r2SCAN meta-GGA run on Ni7Cu2 (No. 162), under 4 GPa pressure finished: calculated VBM–CBM gap = 0.00 eV
PBEsol+DMFT run on ZrTi2S (Cmcm) finished: highest long-lived on-site d-electron moment in the paramagnetic (PM) phase = 0.168 μB, maximum equal-time d-shell moment = 1.643 μB, quasiparticle mass enhancement = 1.175
CHGNet 0.3.0 (machine-learned potential) run on CoNi5O8 (No. 216), (111) in-plane biaxial strain of +2% finished: mean atomic volume = 10.4 Å³/atom
DFT (PBEsol) run on Sc3Au2In (No. 123) finished: electronic DOS in a window of about ±0.2 eV centered on the Fermi energy = 0.779 states/eV per atom, G_VRH = 35.40 GPa, modulus of elasticity (Hill average) = 94.77 GPa, C11 = 126.9 GPa, C12 = 84.98 GPa, C13 = 86.83 GPa
r2SCAN meta-GGA run on Ba2InSnP (No. 11) finished: mass density = 5.235 g/cm^3, average nearest-neighbour interatomic distance = 2.956 Å, lattice parameter a = 8.217 Å, lattice parameter b = 4.911 Å, c = 8.492 Å, angle β between the conventional lattice vectors a and c = 93.63 deg
r2SCAN meta-GGA run on V12W2SiGe (No. 202) finished: mass density = 8.219 g/cm^3, average nearest-neighbour interatomic distance = 2.455 Å, lattice parameter a = 9.556 Å, mean W-site bond distance (CN = 12) = 2.670 Å
HSE06+D3(BJ) run on Sb3Te4 (R-3m), at 4.5 GPa finished: electronic DOS in a window of about ±0.2 eV centered on the Fermi energy = 0.386 states/eV per atom
MS-PBEl run on LaPbBi2 (No. 123) (remark: doubtful) finished: electronic DOS in a window of about ±0.2 eV centered on the Fermi energy = 0.593 states/eV per atom, average Fermi velocity = 7.146 10⁵ m/s